Calculated properties

1. Li2MgGeBr6 in R3: r2SCAN+rVV10 nearest-neighbour Mg–Br distance 2.64 Å, nearest-neighbour Li–Br distance 2.65 Å, nearest-neighbour Ge–Br distance 2.75 Å
2. orthorhombic Cr2CoNi6 in Fmmm, #69: DFT (r2SCAN) Cr 3d partial density of states at the Fermi level per eV per Cr atom 1.14, Co 3d partial density of states at the Fermi level per eV per Co atom 1.10, Ni 3d partial density of states at the Fermi level per eV per Ni atom 0.83
3. tetragonal CaZrTaIr2 in I-4m2, #119: DFT (r2SCAN) cell volume per atom 21.4 Å3/atom
4. tetragonal NH4InCl4 in I4_1/a, #88: r2SCAN+rVV10 effective mass of electrons 0.63 m₀
5. Ba2MgIr4Si4 in Cmcm: DFT (r2SCAN) Ba 5d partial density of states at the Fermi level per eV per Ba atom 0.51, Ir 5d partial density of states at the Fermi level per eV per Ir atom 0.40, Si 3p partial density of states at the Fermi level per eV per Si atom 0.32
6. rhombohedral ErPuI6 in R-3, #148: r2SCAN+rVV10 mean Er Bader volume 16.4 Å³, mean Pu Bader volume 22.9 Å³, mean I Bader volume 48.5 Å³
7. trigonal CaAlOsO6 in P-31c, #163: DFT (r2SCAN) formation energy from the elements -2.19 eV atom⁻¹
8. orthorhombic Nb4Ir5Ga in Pmmm, #47: DFT (r2SCAN) imaginary part of the interband dielectric function at 0.5 eV 81, imaginary part of the interband dielectric function at 0.75 eV 55, imaginary part of the interband dielectric function at 1 eV 33, imaginary part of the interband dielectric function at 1.25 eV 20, imaginary part of the interband dielectric function at 1.5 eV 15, imaginary part of the interband dielectric function at 2 eV 27
9. NbNiRh2 in P4/mmm: DFT (r2SCAN) formation energy from the elements -0.48 eV atom⁻¹
10. triclinic K2ZnCr4O14·2H2O in P-1, #2: DFT (r2SCAN) B/G 2.48, longitudinal speed of sound 3.85 km/s, S-wave velocity V_S 1.97 km/s, mean sound velocity v_m 2.21 km/s, θ_Debye 277 K, lower limit of lattice thermal conductivity 0.77 W m-1 K-1
11. tetragonal BaGa4 in I4/mmm, #139: DFT (r2SCAN) plasma energy 4.52 eV, rms Fermi velocity ⟨v_F²⟩^(1/2) 8.09 ×10⁵ m/s, bulk resistivity × electron mean free path 21.1 ×10⁻¹⁶ Ω m², minimum plasma frequency 3.59 eV, highest plasma frequency ω_p in any direction 4.91 eV, product of resistivity and electron mean free path along the most favourable axis 18.1 ×10⁻¹⁶ Ω m²
12. tetragonal TaNbW2 in P4/mmm, #123: DFT (r2SCAN) spectral width of the hyperbolic regime 0.00 eV, mean imaginary part of the interband dielectric function from 800 to 2500 nm 24
13. triclinic Fr3Am2Cl8 in P-1, #2: hybrid DFT (HSE06) calculated minimum vertical gap between the valence and conduction bands 0.15 eV
14. rhombohedral BaMn(SeO4)2 in R-3, #148: hybrid DFT (HSE06) calculated band gap 3.98 eV
15. monoclinic LiGaI3 in P2_1/m, #11: r2SCAN+rVV10 elastic stiffness C11 30.6 GPa, elastic stiffness C12 8.9 GPa, elastic stiffness C13 7.7 GPa, elastic stiffness C22 27.0 GPa, elastic stiffness C23 9.4 GPa, elastic stiffness C33 28.6 GPa
16. monoclinic NiGa2MoO6 in C2/c, #15: r2SCAN+U hole effective mass along a direction 18° from [101] 11 m₀, effective hole mass parallel to b 22 m₀, hole effective mass along a direction 16° from [10−1] 23 m₀
17. orthorhombic HgCd2S3 in Cmc2_1, #36: r2SCAN+rVV10 shifted to the HSE06 gap refractive index at 589 nm for light polarized along a 2.62, refractive index at 589 nm for light polarized along b 2.63, refractive index along the c axis at 589 nm 2.67
18. monoclinic Zr4Ir3Pt in Pm, #6: DFT (r2SCAN) mean imaginary part of the interband dielectric function from 800 to 2500 nm 35
19. trigonal Li5Zn2Al2 in P-3m1, #164: DFT (r2SCAN) ρλ product along the least favorable axis 16.5 ×10⁻¹⁶ Ω m²
20. rhombohedral Sm3Tb5N8 in R-3m, #166: DFT (r2SCAN) electron effective mass for density of states calculations 0.43 m₀, conduction band effective density of states N_c at 300 K 7.1e+18 cm^-3, energy difference between the first and second conduction bands 0.00 eV, hole effective mass m_h* 0.46 m₀, m_dh* 1.1 m₀, N_V (300 K) 3e+19 cm^-3
21. orthorhombic BaSr3Au3 in Cmcm, #63: DFT (r2SCAN) Fermi-level DOS including spin-orbit effects 0.69 per eV per atom
22. tetragonal K2SeBr2F4 in I4/mmm, #139: DFT (r2SCAN) distance to the convex hull 86 meV/atom, atomization energy per atom 3.02 eV atom⁻¹, density 3.34 g/cm³
23. Nb6MoFe in I4/mmm: DFT (r2SCAN) Nb 4d partial density of states at the Fermi level per eV per Nb atom 0.65, Mo 4d partial density of states at the Fermi level per eV per Mo atom 0.52, Fe 3d partial density of states at the Fermi level per eV per Fe atom 0.61
24. tetragonal Hg2PuF8 in I-4, #82: r2SCAN+U formation energy from the elements -2.62 eV atom⁻¹